{"formula": "isolated Ti(ads) at step B (triangular microfacet) of Au(111)", "xc": "DFT (PBEsol)", "remark": "the adatom is metastable, as it's lower once it enters or rearranges the surface", "energy at the lower step edge relative to the terrace [eV]": -1.054}